First-principles data

compound & case & method & remark & result \\
\hline
monoclinic HfO$_2$, space group P21/c, with Si substituted on 6.25% of the cation sublattice & polar-phase (001) in-plane lattice, ε$_∥$ = 0%, this phase in its lowest-energy epitaxial orientation, single quasirandom Hf$_{30}$Si$_2$O$_{64}$ supercell & r2SCAN+rVV10 & not checked against measurements & direction-averaged clamped-strain static permittivity 17.2; clamped static ε$_⊥$ with the long axis and the twofold axis in-plane 20.1; ε$_∞$ (mean) 4.50; lowest eigenvalue of the clamped static dielectric tensor 14.5; median principal value of the static relative permittivity tensor, constant strain 16.8; largest principal static dielectric constant at fixed strain 20.2 \\
tetragonal polymorph of Hf$_{0.5}$Zr$_{0.5}$O$_2$ (P42/nmc) with silicon replacing 6.25% of the host cations & polar-phase (001) in-plane lattice, ε$_∥$ = -1%, this phase in its lowest-energy epitaxial orientation, single quasirandom Hf$_{15}$Zr$_{15}$Si$_2$O$_{64}$ supercell & r2SCAN & the same calculation in r2SCAN+rVV10 missed its lab check; the tetragonal cell is distorted, and is tetragonal only on average & direction-averaged clamped-strain static permittivity 30.5; static ε^S$_{33}$ in the film frame, with the fourfold axis in the film plane 34.9; lowest eigenvalue of the clamped static dielectric tensor 19.2; median principal value of the static relative permittivity tensor, constant strain 33.8; largest principal static dielectric constant at fixed strain 38.4 \\
HfO$_2$, tetragonal, S.G. P42/nmc, cation sites 3.12% In and 3.12% Nb & cell and ions relaxed to zero stress, single Hf$_{30}$InNbO$_{64}$ SQS cell & r2SCAN & the same calculation in r2SCAN+rVV10 missed its lab check; the tetragonal cell is distorted, and is tetragonal only on average; functionals disagree widely & direction-averaged clamped-strain static permittivity 59.1; lowest eigenvalue of the clamped static dielectric tensor 17.5; median principal value of the static relative permittivity tensor, constant strain 70.3; largest principal static dielectric constant at fixed strain 89.4 \\
tetragonal (P42/nmc) ZrO2 with Ce on 6.25% of the cation sites & clamped to the polar phase's (111) plane at 0% biaxial strain, in its own lowest orientation, one quasi-random Zr30Ce2O64 cell & PBEsol & the same calculation in r2SCAN+rVV10 missed its lab check & direction-averaged clamped-strain static permittivity 50.5; zero-frequency out-of-plane permittivity, strain-clamped, with the fourfold axis roughly 55° from the film normal 50.1; lowest eigenvalue of the clamped static dielectric tensor 20.9; median principal value of the static relative permittivity tensor, constant strain 63.8; largest principal static dielectric constant at fixed strain 66.8 \\
ZrO$_2$:Sr (monoclinic P21/c, 6.25 cat.% Sr, compensating V_O at 3.12% of O sites, dopants sequentially filling adjacent cation planes ⊥ polar-phase c axis) & variable-cell relaxation to zero stress, Zr$_{30}$Sr$_2$O$_{62}$ supercell & HSE06 & - & direction-averaged clamped-strain static permittivity 19.2; lowest eigenvalue of the clamped static dielectric tensor 16.9; median principal value of the static relative permittivity tensor, constant strain 19.6; largest principal static dielectric constant at fixed strain 21.0 \\
monoclinic (P21/c) HfO2 with Sc on 6.25% of the cation sites and compensating vacancies on 1.56% of the O sites & clamped to the polar phase's (111) plane at 0% biaxial strain, in its own lowest orientation, one quasi-random Hf30Sc2O63 cell & r2SCAN & not checked against measurements & direction-averaged clamped-strain static permittivity 24.6; clamped out-of-plane static permittivity, long axis ≈55° and twofold axis ≈55° from the film normal, normal within its acute angle 21.1; ε$_∞$ (mean) 4.51; lowest eigenvalue of the clamped static dielectric tensor 15.6; median principal value of the static relative permittivity tensor, constant strain 22.6; largest principal static dielectric constant at fixed strain 35.6 \\
P21/c Hf$_{0.5}$Zr$_{0.5}$O$_2$ with 6.25% of the cations replaced by Y, charge-balanced by O vacancies at 1.56% site concentration & polar-phase (001) in-plane lattice, ε$_∥$ = +2%, this phase in its lowest-energy epitaxial orientation, single quasirandom Hf$_{15}$Zr$_{15}$Y$_2$O$_{63}$ supercell & PBEsol & not checked against measurements & direction-averaged clamped-strain static permittivity 19.0; clamped static ε$_⊥$ with the long axis and the twofold axis in-plane 21.3; ε$_∞$ (mean) 5.01; lowest eigenvalue of the clamped static dielectric tensor 16.4; median principal value of the static relative permittivity tensor, constant strain 19.2; largest principal static dielectric constant at fixed strain 21.3 \\
polar orthorhombic (Pca21) HfO2 with Gd on 6.25% of the cation sites and Ta on 6.25% of the cation sites & stress-free, one quasi-random Hf28Gd2Ta2O64 cell & HSE06 & - & direction-averaged clamped-strain static permittivity 21.8; static dielectric constant along the long a axis at fixed strain 19.1; static dielectric tensor component ε$_{22}$ at constant strain 23.9; static dielectric constant parallel to the polarization axis c at constant strain 22.4 \\